rVV10 gives an ultrathin sheet of monoclinic CdSbI (P2$_1$/m, #11) (1 ML) a computed band gap of 0.26 eV.
HSE12s predicts that the tetragonal ordered Hf$_{0.8}$Zr$_{0.2}$C(110) surface (I4/mmm, #139) (t$_{film}$ = 6.9 Å) has a computed band gap of 0.00 eV.